DFT results

Calculations on a Ta vacancy in a stack of monoclinic HfO2(001) between TaN(001) electrodes (outermost electrode layer at interface 1, site coordinated by 4 N + 1 O, 7.5×10¹³ cm⁻²) with r²SCAN (remark: one site in one model; includes another atom's leaving its site) yield a shortest distance across the vacancy, N-O of 2.69 Å.